{"formula": "Sr4Mg5La", "sg": "P4/mmm", "xc": "optB88-vdW", "electronic density of states near the Fermi level (within about 0.2 eV) [states/eV per atom]": 0.936}
{"formula": "InRh2V2", "sg": "I4/mmm", "case": "on the lattice of Ta2Rh2In", "xc": "r2SCAN", "electronic density of states near the Fermi level (within about 0.2 eV) [states/eV per atom]": 0.891}
{"formula": "SnSiSe", "sg": "P4/nmm", "xc": "r2SCAN", "electronic density of states near the Fermi level (within about 0.2 eV) [states/eV per atom]": 0.259}
{"formula": "TiSc2As3", "sg": "I4/mmm", "xc": "HSE03", "electronic density of states near the Fermi level (within about 0.2 eV) [states/eV per atom]": 0.311}
{"formula": "MoTaSnS6", "sg": "P3m1", "case": "at 1.5 GPa", "xc": "r²SCAN+rVV10", "electronic density of states near the Fermi level (within about 0.2 eV) [states/eV per atom]": 0.324}
{"formula": "Cu4Pt3", "sg": "R3m", "case": "at 6 GPa", "xc": "r2SCAN", "electronic density of states near the Fermi level (within about 0.2 eV) [states/eV per atom]": 0.447}
{"formula": "rutile VO2", "case": "+1.5% shear strain between [001] and [100]", "xc": "r²SCAN+D3(BJ)", "electronic density of states near the Fermi level (within about 0.2 eV) [states/eV per atom]": 0.452, "DOS spin polarization near EF [%]": 100, "maximum local spin moment [μB]": 0.952, "ΔE vs. the undeformed cell [meV/atom]": 0.914, "shear stress [GPa]": 2.010}
{"formula": "VNiGa", "sg": "P63/mmc", "xc": "r²SCAN+rVV10", "electronic density of states near the Fermi level (within about 0.2 eV) [states/eV per atom]": 0.934}
{"formula": "Ru5HfSi4", "sg": "P4/mmm", "xc": "PBEsol", "electronic density of states near the Fermi level (within about 0.2 eV) [states/eV per atom]": 0.262}
{"formula": "NbHfF6", "sg": "Fm-3m", "case": "+1% biaxial strain in the (111) plane", "xc": "r2SCAN", "electronic density of states near the Fermi level (within about 0.2 eV) [states/eV per atom]": 1.339, "ΔE vs. the undeformed cell [meV/atom]": -0.165, "mean biaxial stress (tension positive) [GPa]": -0.218}
{"formula": "ordered Hf0.5Zr0.5B", "sg": "P4/mmm", "xc": "TPSS", "electronic density of states near the Fermi level (within about 0.2 eV) [states/eV per atom]": 0.570, "avg. Fermi velocity vF [10⁵ m/s]": 6.543}
{"formula": "CoFeBa2O6", "sg": "Fm-3m", "xc": "LDA", "electronic density of states near the Fermi level (within about 0.2 eV) [states/eV per atom]": 0.485, "DOS spin polarization near EF [%]": -57.80, "maximum local spin moment [μB]": 2.573}
{"formula": "ZnMg5", "sg": "Amm2", "case": "+3% biaxial strain in the (100) plane, other dimensions held", "xc": "PBEsol", "electronic density of states near the Fermi level (within about 0.2 eV) [states/eV per atom]": 0.359, "ΔE vs. the undeformed cell [meV/atom]": 10.95, "mean biaxial stress (tension positive) [GPa]": 2.601}
{"formula": "cubic perovskite CuLaO3", "xc": "PBEsol+SOC", "electronic density of states near the Fermi level (within about 0.2 eV) [states/eV per atom]": 0.229}
{"formula": "Pt2La3N3P2", "sg": "I4/mmm", "case": "on the lattice of La3Ni2N3P2", "xc": "MS-PBEl", "electronic density of states near the Fermi level (within about 0.2 eV) [states/eV per atom]": 0.331}
{"formula": "MnPt5Zn4", "sg": "P4/mmm", "xc": "rVV10", "electronic density of states near the Fermi level (within about 0.2 eV) [states/eV per atom]": 0.294, "DOS spin polarization near EF [%]": -7.14, "GH [GPa]": 60.52, "E_VRH [GPa]": 161.8, "elastic tensor component C11 [GPa]": 271.2, "elastic tensor component C12 [GPa]": 94.43}
{"formula": "RuW2Ta", "sg": "Fm-3m", "case": "on the lattice of TaW2Ag", "xc": "r2SCAN", "electronic density of states near the Fermi level (within about 0.2 eV) [states/eV per atom]": 0.800}
{"formula": "BiVH6", "sg": "R-3", "xc": "PBEsol+SOC", "electronic density of states near the Fermi level (within about 0.2 eV) [states/eV per atom]": 0.746, "maximum local spin moment [μB]": 1.726, "maximum magnitude of the site-projected orbital moment [μB]": 0.078}
{"formula": "NiH3", "sg": "Pm-3m", "xc": "rSCAN", "electronic density of states near the Fermi level (within about 0.2 eV) [states/eV per atom]": 0.211, "avg. Fermi velocity vF [10⁵ m/s]": 6.228}
{"formula": "NdS3", "sg": "Cmcm", "case": "at 1 GPa", "xc": "rev-vdW-DF2", "electronic density of states near the Fermi level (within about 0.2 eV) [states/eV per atom]": 0.685, "DOS spin polarization near EF [%]": 74.40, "maximum local spin moment [μB]": 2.802}
{"formula": "GaRuMg", "sg": "Amm2", "xc": "r2SCAN", "electronic density of states near the Fermi level (within about 0.2 eV) [states/eV per atom]": 0.339}
{"formula": "AlZnV4C2", "sg": "P-6m2", "case": "+3% uniaxial strain along [1-100], other dimensions held", "xc": "PBEsol", "electronic density of states near the Fermi level (within about 0.2 eV) [states/eV per atom]": 0.558, "ΔE vs. the undeformed cell [meV/atom]": 11.01, "uniaxial stress (tension positive) [GPa]": 9.859}
{"formula": "Zn3Sb2", "sg": "C2/m", "xc": "OFR2", "electronic density of states near the Fermi level (within about 0.2 eV) [states/eV per atom]": 0.036}
{"formula": "Ag2Al3", "sg": "P-3m1", "xc": "r2SCAN", "electronic density of states near the Fermi level (within about 0.2 eV) [states/eV per atom]": 0.270}